DFT results

1. Hf2BTe MAX phase: r²SCAN ρ(300 K) 30.2 μΩ·cm
2. Zr4Si7 [P-4m2]: r²SCAN ρ(300 K) 34.1 μΩ·cm